DFT results

Cd adatom on a free-standing 1H-MoTe2 monolayer with a V_Te2 column vacancy (top and bottom Te of the same column missing) | HSE06+rVV10 on r2SCAN+rVV10 geometries (remark: not checked against measurements; may not be converged; a trap on the path costs more to leave) | barrier to cross the sheet from its landing position: 0.40 eV
an O vacancy near the interface of HfO2 on GaN(0001), 0.8 Å into the amorphous HfO2 from interface 1, the Ga face, (0001), of GaN against HfO2, at a site bonded to 1 Ga + 2 Hf | HSE06 (remark: one site in one model) | net spin polarization N↑ − N↓ in charge state 0: 0.00 Bohr magnetons | shortest distance between neighboring atoms across the vacancy, Ga-Hf, charge state 0: 3.08 Å
unmodified ruthenium (0001), ordered monolayer of the phosphonic acid C10H6F17O3P (R-PO(OH)2 → RPO3H* + ½ H2, R = 1H,1H,2H,2H-perfluorodecyl), 3.17 molecules per nm², 2 per cell | r2SCAN+rVV10 on rev-vdW-DF2 geometries (remark: not checked against measurements) | reaction energy per molecule relative to the uncoated surface and gas-phase molecules (negative = favorable): -3.07 eV | substrate work function before coating: 5.17 eV
Ru72W18N10 in amorphous form, melt-quenched | r2SCAN on PBEsol geometries (remark: a learned potential made the glass) | rough fraction of the site-projected N(EF) on Ru sites: 87 % | rough fraction of the site-projected N(EF) on W sites: 12 % | rough fraction of the site-projected N(EF) on N sites: 1 %
P3̅m1 HfS2 with V at 1.7×10²¹ cm⁻³ on 11.1% of Hf sites, bulk layered crystal, periodic array of neutral dopants, at the undoped r2SCAN+rVV10 lattice, no spin-orbit coupling | LAK on r2SCAN+rVV10 geometries (remark: not checked against measurements; the valence band edge is ill-defined) | calculated mean E − E_VBM of the lowest majority-spin V d level in the gap: 0.10 eV | calculated bottom of the lowest majority-spin V d level in the gap (above the valence band edge): -0.08 eV | calculated top of the lowest majority-spin V d level in the gap above the valence band edge: 0.25 eV | filling of the lowest majority-spin V d level in the gap: 52 % | share on V of the lowest majority-spin V d level in the gap: 69 %
reactant complex of the gas-phase reaction MoCp2 + SiF(OH)(OSiH3)2 → MoH(OSiF(OSiH3)2)Cp2, triplet; second reactant: a molecular model of a silanol beside a fluoride; surface modeled: silica | PW6B95-D3(BJ)//ωB97X-D3(BJ) (remark: not checked against measurements) | H(298 K) − ΣH(free reactants, 298 K): -42.0 kJ/mol
Sb2Te3, Te knock-on, tetradymite structure, bonded to 6 Sb, 140-atom cell at 0 K, at r2SCAN+rVV10's lattice, kicked along [-0.35 1 -0.65 0.03], 36° from pointing at a bonded neighbour, on a line that passes 0.9 Å from the Te atom 4.2 Å ahead, one trajectory after a recoil of 10.9 eV | r2SCAN molecular dynamics | potential energy increase ΔU with respect to the ideal lattice after 880.35 fs: 4.07 eV | potential energy increase ΔU with respect to the ideal lattice after 1322.85 fs: 3.22 eV
2H-WS2 (space group P63/mmc), Mo on W's site next to interstitial H, 2H polytype, at the measured lattice, charge 0, Cs symmetry, local vibrational mode: the highest of 4, mainly a stretch of S-H | PBEsol (remark: rough, as the stretch pulls hard on its neighbours) | harmonic frequency: 1715 cm-1
P21/c HfO2 with 6.25% of the cations replaced by Ba and 12.5% by Nb, stress-free, one quasi-random Hf26Nb4Ba2O64 cell | r2SCAN+rVV10 (remark: not checked against measurements) | tr(ε∞)/3: 4.79
HfO2 (polar orthorhombic, No. 29) doped with Mg and Ta on 6.25% and 12.5% of the cation sites respectively, stress-free, one quasi-random Hf26Ta4Mg2O64 cell, uniform polarization reversal with oxygen crossing the cation planes, through Pbcm | r2SCAN (remark: not checked against measurements) | polarisation switching barrier: 180.8 meV per formula unit | energy of the switched state relative to the initial state, with the dopant sites unchanged: 4.0 meV per formula unit | half of the polarisation reversal 2P_s along the c-axis: 71.9 μC/cm²
gas-phase reaction CH3CH2NH2 → C2H5 + NH2 | rev-vdW-DF2//PBE0-D3(BJ) (remark: not checked against measurements) | enthalpy of reaction at 298 K: 354.5 kJ/mol
interstitial O in amorphous Ga-Zn oxide (Ga:Zn = 2:1), at a site where it rests at charge 0 as a peroxide ion, with O bonded to Ga at 1.95 Å, Zn at 2.03 Å, Ga at 2.03 Å, and O bonded to Ga at 1.99 Å, Zn at 2.22 Å | r2SCAN (remark: a learned potential made the glass; not checked against measurements, and a related check on crystals missed; a single hole may be bound too weakly; one site in one model; a lower form of another sort isn't counted) | E_CBM - E(0/-): 1.03 eV | E(0/-) - E_VBM: 0.90 eV
reduced-density amorphous SiO2, reaction Si-O + NH3 → Si-NH2 + H-O of one molecule with one Si-O bond, at one 1.61 Å bond picked as typical, with the attacked Si bonded to 4 O, and the leaving O to 2 Si at an angle of 146° to the bond, with the molecule beside it, before it reacts | r2SCAN+rVV10 (remark: the glass is a bond-switching model; the starting state may be no true minimum) | d(Si–O) between the attacked and leaving atoms: 1.61 Å | r(Si_attacked–N_molecule): 3.88 Å | distance of the transferred hydrogen atom from the molecule's nitrogen atom: 1.02 Å | O(leaving)–H(transferred) distance: 5.46 Å
amorphous In-Zn oxide (In:Zn = 1:5), Zn atom (neighbours O at 1.93, 1.93 and 2.08 Å; nearest metal Zn at 2.47 Å; 2.16 Å from the defect) with the most spin in its sphere at an O vacancy holding one H (charge 0; as H on metal; the missing O was bonded to 1 In and 3 Zn; nearest metals Zn at 1.7 Å, Zn at 2.0 Å, Zn at 2.2 Å, In at 2.7 Å and Zn at 3.2 Å) | r2SCAN (remark: a learned potential made the glass) | s-projected atomic spin population (PAW sphere): 0.068 electrons | p spin population ρp inside the atom's PAW sphere: 0.071 electrons | d component of the site-projected spin magnetisation (PAW sphere): -0.002 electrons
bare β-Si3N4 (0001) surface, C atom (bonded to H and 2 C; C-C 1.38 to 1.42 Å) of intact adsorbed HfCp(NMe2)3, coverage 0.67 per nm² | PBEsol ΔSCF on r2SCAN+rVV10 geometries (remark: not checked against measurements; the surface is metastable, as it has a lower form; partly dissociated, with a bond stretched by over 18%; at best metastable, as a reacted form is lower; less sure, as electrons probably drifted into a level that the hole pulls down) | C 1s chemical shift ΔEb against C with H, 2 C and Hf neighbours in HfCp(NMe2)3 vapour: 0.43 eV
(0001) face of SiC (4H polytype) bearing one OH per uppermost Si atom, C atom (in C8H25HfN4; bonded to 3 H and N; one of 8 alike) of reacted Hf(NMe2)4 (turned into C8H25HfN4 (with H from the slab, on O)), coverage 1.02 per nm² | HSE06 ΔSCF on r2SCAN+rVV10 geometries (remark: not checked against measurements; an idealized termination; other products may be lower) | core-level shift of C 1s, referenced to C bonded to 3 H and N in isolated Hf(NMe2)4, mean of 8 such atoms: -0.39 eV